Simulation summary

ionizing collision of an electron with a free HOCO molecule producing C(OH) + O⁺ + 2e, parent molecule: hydroxyformyl radical
functional: CCSD(T)//ωB97X-D3(BJ)
remark: not checked against measurements
0 K thermochemical limit for the reaction: 20.01 eV

Ba-doped polar orthorhombic HfO2 (Pca2₁) with Ba on 3.12% of cation sites and charge-compensating vacancies on 1.56% of O sites, (001) film with ε_xx = ε_yy = -1% in the film plane, one Hf31BaO63 SQS supercell, homogeneous reversal, former spacer layers carrying the polarization afterwards and former polar layers acting as spacers
functional: DFT-PBEsol
remark: not checked against measurements
ΔE_sw (switching barrier): 86.8 meV per formula unit
energy offset of the reversed-polarization state from the starting state, without dopant migration: 32.4 meV per formula unit
spontaneous polarization P_s (half the switched charge along c): 52.6 μC/cm²

amorphous HfO2 with 6.7 OH per nm², band of the O-H stretch of OH bonded to two Hf (the 2nd highest in wavenumber of 3 such; 2 modes per cell), 1.2 nm² cell
functional: rev-vdW-DF2
remark: such values missed their lab check in r2SCAN+rVV10; one small patch, and a learned potential made the glass
mean harmonic wavenumber weighted by IR intensity: 3685 cm^-1

aqueous [MoOCl(OH)3(H2O)]⁻ ion, geometry: octahedral, multiplicity: 2
functional: B3LYP-D4/C-PCM with 12 explicit outer waters
av. Mo–Cl bond distance: 2.490 Å
average Mo=O bond length: 1.687 Å
mean Mo–O(hydroxido) bond length: 1.985 Å
mean Mo–O(H2O) bond length: 2.478 Å
number of H-bonds donated by the solute to the outer waters: 4
number of H-bonds accepted from outer-shell waters: 7

β-Si3N4, C_Si-Hf_Si associate, charge -1, C1 but nearly Cs symmetry, local vibrational mode: the only one, mainly a stretch of N-C
functional: RPBE at r2SCAN's lattice
harmonic frequency: 1263 cm^-1

gaseous HOCO, name: hydroxyformyl radical
functional: B2GP-PLYP-D3(BJ)//ωB97X-D3(BJ)
remark: not checked against measurements
first vertical ionization energy: 10.08 eV
vertical electron affinity (VEA): 0.84 eV
VDE of the anion: 1.99 eV

Rh2Si (Pnma, No. 62), Rh–Si vacancy pair
functional: r2SCAN + transition-state theory with r2SCAN vibrations
remark: this method missed its lab check on diffusion in compounds; a lower path may exist
log10 D_d ∥ a (defect diffusivity in cm²/s, T = 300 °C): -13.3

cyclo[C(CH2CH3)CH2CH2CHCH] surface species on ruthenium (10-15)
functional: optB88-vdW//rev-vdW-DF2
remark: the same calculation in rev-vdW-DF2 missed its lab check
E_f (vs. CH4(g), H2(g)): 3.94 eV

Ag_Ti in a-Ti38B25N37, mean of the per-site values
functional: DFT (r2SCAN)
remark: a learned potential made the glass
Bader charge on the Ag atom: 0.23 e
V_Bader(Ag): 16.9 Å³
Ag magnetic moment: 0.0 μ_B
shortest Ag–X distance (X = any atom): 2.17 Å

amorphous multicomponent oxide with In, Ga and Zn cations in a mole ratio of 10:1:1, In atom (bonded to 6 O at 2.05 to 2.28 Å), non-defective cell, melt-quench realization 3
functional: r2SCAN with semicore states
remark: such values missed their lab check, which had only other elements; a learned potential made the glass
quadrupole coupling constant C_Q of ¹¹⁵In: -268 MHz

amorphous SiO2 with 4.1 OH/nm², reaction O-[C5H13O2Si]* + MoO2Cl2 → O-MoOCl2(O[C5H13O2Si])* at a full inhibitor layer of trimethoxy(propyl)silane (bound by Si(nPr)(OMe)3 + H* → SiC5H13O2* + CH4O; 2.8 per nm²), cell footprint 1.45 nm², gas pressure set to 10 Pa
functional: transition-state theory on r2SCAN+rVV10
remark: not checked against measurements; one patch of a glass that a learned potential made; the slab has a lower form; with estimated vibrations
log10 of the prefactor of the reaction from the adsorbed state in s⁻¹ at 400 °C: 11.4
log10[k(400 °C)/s⁻¹] for the adsorbed precursor state reacting: 2.6

monoclinic Ga2O3, As_O center, at the O site with 3 Ga neighbors (average distance 1.87 Å), spin moment 1 μB in the +2 charge state and 0 μB in the +1 charge state, with the +2 charge state in a metastable structure
functional: hybrid DFT (HSE06)
remark: one charge is never the lowest (negative U); the host also self-traps holes; such energies were too low in their lab check
vertical emission energy for radiative capture of a hole by the defect in charge state +1: 0.24 eV
E_opt (vertical), hole photoionization to the valence band from charge +2: 2.48 eV

the gas-phase reaction MoCpEt(CO)3 → MoCpH(CO)3 + C2H4
functional: CCSD(T)//PBE0-D3(BJ)
remark: not checked against measurements
enthalpy of activation at 298 K (one step): 201.9 kJ/mol

InGaZnO4 (P2/m, No. 10), Re_Ga center, no cation disorder, net spin moment per supercell 2 μB in charge state +2 and 3 μB in charge state +1
functional: HSE06 + one-dimensional multiphonon theory
remark: from an extrapolated curve; such values missed their lab check badly, and real capture can be far faster
direct NMP hole capture cross section, 300 K, charge state +1: 7.6e-24 cm²
direct NMP hole capture cross section, 450 K, charge state +1: 2.3e-22 cm²
direct multiphonon rate coefficient for hole capture at T = 300 K into the defect with initial charge q = +1: 6.2e-17 cm³/s
E_a(σ_p) near 300 K, q = +1 before capture: 0.22 eV

Br/Ge(100), coverage 1.6 Br nm⁻², adsorbed on the clean p(2×2) buckled-dimer reconstruction, periodic surface cell, 1.28 nm² in area
functional: r2SCAN+rVV10
mean net atomic charge (Bader) before modification, surface Ge that gains 1 added Br neighbors: 0.07 e
mean net atomic charge (Bader) after modification, surface Ge with 1 added Br neighbors: 0.38 e
initial mean bond distance to back-bonded Ge neighbors, intact bonds, for surface Ge that takes up 1 added Br: 2.500 Å
mean bond distance from surface Ge carrying 1 added Br to its back-bonded Ge neighbours, intact bonds, after modification: 2.483 Å

YRu2Si2 (I4/mmm), r2SCAN structure
functional: LAK + Boltzmann transport with a constant mean free path
remark: the same calculation in r2SCAN missed its lab check
apparent Hall density at T = 295 K based on the magnitude of the average R_H: 3.73 ×10²² cm⁻³
μ_H/λ at 295 K (mean free path λ in nm): 1.27 cm2/V·s